| formula | space group | theory | remark | result |
|---|---|---|---|---|
| ordered Mg$_{0.5}$Zn$_{0.5}$Se | #160 | r2SCAN+rVV10 | - | hole effective mass (harmonic mean over directions) 0.372 m₀ |
| ordered Sr$_{0.5}$Ca$_{0.5}$AlSiO$_4$F | #5 | PBEsol | doubtful | hole effective mass (harmonic mean over directions) 3.061 m₀ |
| ordered Al$_{0.5}$In$_{0.5}$VO$_4$ | #12 | PBEsol | doubtful | hole effective mass (harmonic mean over directions) 1.953 m₀ |
| Mg$_3$SSe$_2$ | #156 | PBEsol | - | hole effective mass (harmonic mean over directions) 0.774 m₀; Voigt–Reuss–Hill shear modulus 15.31 GPa; E$_{Hill}$ 41.71 GPa; stiffness matrix element C11 73.13 GPa; stiffness matrix element C12 42.94 GPa |
| Al$_2$SnTe | #122 | r2SCAN | - | hole effective mass (harmonic mean over directions) 0.216 m₀ |
| chalcopyrite N$_2$SiZn | - | LDA | - | hole effective mass (harmonic mean over directions) 1.173 m₀; Voigt–Reuss–Hill shear modulus 124.2 GPa; E$_{Hill}$ 315.2 GPa; stiffness matrix element C11 333.4 GPa; stiffness matrix element C12 167.0 GPa |
| CaSn$_2$Te$_3$ | #164 | PBEsol | - | hole effective mass (harmonic mean over directions) 0.121 m₀; Voigt–Reuss–Hill shear modulus 26.22 GPa; E$_{Hill}$ 65.73 GPa; stiffness matrix element C11 76.97 GPa; stiffness matrix element C12 20.78 GPa |
| K2InBiI6 | R3 | MVS | - | hole effective mass (harmonic mean over directions) 0.267 m₀ |
| NaRbTe | #189 | N12 | - | hole effective mass (harmonic mean over directions) 0.986 m₀ |
| K$_3$LuO$_8$Ta$_2$ | #164 | LDA | doubtful | hole effective mass (harmonic mean over directions) 3.699 m₀ |
| CdHgMgSe$_3$ | #8 | LDA | - | hole effective mass (harmonic mean over directions) 0.146 m₀ |
| Al4P3N | R3m | r2SCAN | - | hole effective mass (harmonic mean over directions) 0.407 m₀ |
| LuO$_6$PdYZn | #146 | BEEF-vdW | - | hole effective mass (harmonic mean over directions) 1.791 m₀; highest Gamma-point phonon wavenumber of the calculated cell 578.3 cm-1; ΔE$_{mix}$ vs. R$\bar{3}$ Y$_2$PdZnO$_6$ and R$\bar{3}$ Lu$_2$PdZnO$_6$ 0.522 meV/atom |
| Al$_2$GaIn$_3$N$_6$ | #156 | r2SCAN+D3(BJ)-ATM | - | hole effective mass (harmonic mean over directions) 0.503 m₀ |
| ordered Mg$_{0.5}$Zn$_{0.5}$BeSe$_{1.5}$S$_{0.5}$ | #8 | PBEsol | - | hole effective mass (harmonic mean over directions) 0.400 m₀; Voigt–Reuss–Hill shear modulus 32.31 GPa; E$_{Hill}$ 83.83 GPa; highest Gamma-point phonon wavenumber of the calculated cell 522.6 cm-1; ΔE$_{mix}$ vs. P$\bar{4}$2m MgBe$_2$ZnSe$_4$ and P$\bar{4}$2m MgBe$_2$ZnS$_4$ 7.001 meV/atom; Poisson's ratio (Voigt–Reuss–Hill average) 0.297 |
| Al$_7$AsP$_4$Sb$_2$ | #1 | r2SCAN+SOC | - | hole effective mass (harmonic mean over directions) 0.378 m₀; ΔE$_{mix}$ vs. R3 Al$_7$P$_4$Sb$_3$ and R3 Al$_7$P$_4$As$_3$ 5.596 meV/atom |